Calculations on interstitial Cu in zinc-blende SiGe [F-43m] (an ordered alloy, charge 0, spin 1/2, about Td symmetry, nucleus: Cu with 4 Si at 2.45 Å and 6 Ge at 2.80 to 2.81 Å, part of the defect and with the most spin) with PBEsol on HSE06 geometries (remark: not checked against measurements; probably depends on the cell's size) yield a quadrupole coupling eQVzz/h of ⁶³Cu of 0.00 MHz.
Calculations on a Mn interstitial defect (Mnᵢ) in cubic diamond (C) with G0W0 from r²SCAN + r²SCAN relaxation energies (remark: a lower state may be missing; less sure for a partly filled d or f shell; the host's gap may be too narrow; not converged with the cell's size; not checked against measurements) yield a transition level above valence band (+1/0) of 2.14 eV.